Calculated properties

alpha-aluminum oxide, hydrogen–magnesium complex (H_i–Mg_Al), μ_tot(q = +1) = 1 μB, μ_tot(q = 0) = 0 μB, q = +1 in a metastable atomic configuration by DD-r²SCAN (remark: one charge is never the lowest (negative U)) -> ε(+1/0) − Ev 1.31 eV, Ec − ε(+1/0) 8.84 eV
rhombohedral LAO (space group R-3c, no. 167), vacancy–nitrogen complex (V_O–N_O), q = +1 by r²SCAN (remark: such values missed their lab check, which had only other elements) -> initial-state ΔBE(La 3d) vs. defect-free crystal (single atom at r = 3.6 Å from defect center) 0.06 eV